compound & symmetry & functional & remark & formation energy [eV per atom] \\
\hline
hexagonal Mn3Sn & P63/mmc, no. 194 & r2SCAN+rVV10 & - & -0.08 \\
HfVPt2 & Imma & DFT (PBEsol) & - & -0.58 \\
Nb5Pt & Cmmm, no. 65 & r2SCAN meta-GGA & - & -0.27 \\
Sc6InAgZn4 & I4/mmm, no. 139 & DFT (PBEsol) & - & -0.39 \\
Al2BP3 & I-4m2, no. 119 & RPA@r2SCAN & - & -0.49 \\
Ga2Al2N3P & P3m1, no. 156 & DFT (PBEsol) & - & -0.71 \\
AuIrO2 & P63/mmc & N12 & - & -0.23 \\
ordered Ta0.5Nb0.5Pd2 & Pmmm, no. 47 & PET-OMAD-S (machine-learned potential) & - & -0.48 \\
Zr2Ta2Cu & I4/mmm & PET-OMAD-S (machine-learned potential) & - & -0.05 \\
ZrNb2C2 & R-3m, no. 166 & BEEF-vdW & - & -0.69 \\
Ba4Cu & Pm-3m & WC & - & 0.04 \\
Cd3Sn3Se2Te4 & C2/m, no. 12 & MS-B86bl & - & -0.28 \\
Sr4SbAs3H4 & Cm, no. 8 & DFT (PBEsol) & - & -0.69 \\
ordered Ba0.25Sr0.5Ca0.25O & P4/mmm, no. 123 & SevenNet-0 (machine-learned potential) & - & -2.66 \\
ordered NaAgSe0.5Te0.5 & P-6m2, no. 187 & DFT-LDA & - & -0.50 \\
CsYSTe & R3m, no. 160 & PET-MAD-S 1.6 (machine-learned potential) & - & -1.92 \\
Zr3PtAl3Ge2 & P-62m & mBEEF & - & -0.85 \\
ordered Hf0.75Zr0.25S1.25Te0.75 & P3m1, no. 156 & MACE-MPA-0 (machine-learned potential) & doubtful: it includes the strain energy of another functional's geometry & -1.29 \\
Nb6PdGa & Pm-3, no. 200 & DFT (PBEsol) & - & -0.19 \\
TaWMo2 & C2/m, no. 12 & DFT (PBEsol) & - & -0.09 \\
LaAu4Sn & P6/mmm, no. 191 & r2SCAN+SOC & - & -0.50 \\
AgIn2AsS2 & I-4m2 & DFT-LDA & - & -0.41 \\
ordered LuP0.75Sb0.25 & Cmmm, no. 65 & DFT (PBEsol) & - & -1.41 \\
Y3As2Bi & P-3m1 & rMS-RPBEl & doubtful: it includes the strain energy of another functional's geometry & -1.38 \\